First-principles data

HSE06 on r2SCAN geometries predicts that a metal with a share of the trapped electrons at an O vacancy (charge 0) in amorphous In-Ga mixed oxide with a molar In-to-Ga ratio of 1:2 (remark: such values missed their lab check; a learned potential made the glass) has a gallium-71 quadrupolar coupling magnitude C_Q averaged across 9 sites where the atom is gallium of 19.2 MHz, a magnitude of the weakest ⁷¹Ga NMR quadrupolar coupling C_Q among 9 such Ga sites of 9.9 MHz, a ⁷¹Ga QCC magnitude (C_Q), max. of 9 sites where the metal is Ga of 28.0 MHz and a SD (1σ) of absolute ⁷¹Ga C_Q values (9 Ga sites) of 5.3 MHz. HSE06 on r2SCAN geometries predicts that the metal atom (of those within 4 Å) whose 1s level changes most at interstitial H (charge +1) in amorphous 2:2:1 indium-gallium-zinc oxide (remark: such values missed their lab check; a learned potential made the glass; some sites include a lasting rearrangement of the glass) has a ⁷¹Ga QCC magnitude (C_Q), max. of 11 sites where the metal is Ga of 41.3 MHz, a SD (1σ) of absolute ⁷¹Ga C_Q values (11 Ga sites) of 8.7 MHz, a size of the quadrupole coupling C_Q of ⁷¹Ga (mean over the 8 sites where it's bonded to 4 O) of 23.8 MHz and a size of the quadrupole coupling C_Q of ⁷¹Ga (mean over the 3 sites where it's bonded to 5 O) of 18.6 MHz.